Calculated properties

| formula | symmetry | system | theory | remark | result |
|---|---|---|---|---|---|
| BaCaCrF7 | P2/c | - | HSE06 | - | theoretical minimum direct band gap 5.97 eV; density 4.22 g/cm^3; E_compound − E_competing phases 0 meV per atom |
| AlMo5O9 | P-3 | - | r2SCAN+U | - | magnetic moment per atom 0.0 Bohr magnetons per atom |
| Sn2RuSe6 | C2/m | no spin | r2SCAN+rVV10 | - | V/N 24 Å3/atom |
| MnPdPt | Pmmm | (100) surface | r2SCAN | - | surface energy σ 1.6 J m⁻² |
| MgV2Pd2 intermetallic | I4/mmm, tetragonal | (101) face | PBEsol | - | surface energy σ 1.9 J m⁻² |
| strontium platinum selenide (SrPt3Se4) | Pm-3n, cubic | - | r2SCAN+rVV10 | - | magnetic moment per atom 0.0 Bohr magnetons per atom |
| Sc2BC2F | Pnma | - | r2SCAN | - | magnetic moment per atom 0.0 Bohr magnetons per atom |
| copper cadmium oxide (CuCd4O5) | P21/c, monoclinic | - | r2SCAN+U | the magnetic order is undecided | magnetic moment per atom 0.1 Bohr magnetons per atom |
| molybdenum(II) oxide (MoO) | R3m, rhombohedral | - | r2SCAN | - | magnetic moment per atom 0.0 Bohr magnetons per atom |
| Cd2NiO4H2 | R-3m, rhombohedral | - | HSE06 | - | magnetic moment per atom 0.0 Bohr magnetons per atom |
| scandium zirconium fluoride (ScZrF7) | P21, monoclinic | - | r2SCAN+rVV10 | - | theoretical bandgap energy 6.4 eV |
| manganese gallium nitride (Mn3GaN) | Pm-3m, cubic | (310) face | r2SCAN | - | WF 4.0 eV |